DFT results

Ru₇Zr (Fm-3m); GFN1-xTB (tight binding); lowest optical phonon at the zone centre (negative if imaginary) -128.4 cm⁻¹